compound  symmetry  system  method  result
cubic K2PtBr6  Fm-3m  (111) surface, ending in KBr3 over Pt, from the bulk band edges  r2SCAN+rVV10  ionization energy 6.4 eV
PtSe  P4_2/mmc  (101) surface plane, terminated by Se over 2 Pt  r2SCAN meta-GGA  surface energy γ 0.7 J/m²
SrBi6O4(PO4)4  P-1  interstitial H  HSE06 hybrid DFT  (+/-) level relative to the valence band maximum 3.70 eV; (+/-) level's depth below the conduction band minimum 1.23 eV
haidingerite (CaHAsO4·H2O)  -  hole self-trapping  r2SCAN+rVV10  polaron binding energy 1.53 eV; height of the level above the top of the valence band 3.90 eV; lattice deformation energy 2.37 eV; hopping activation energy Ea 0.87 eV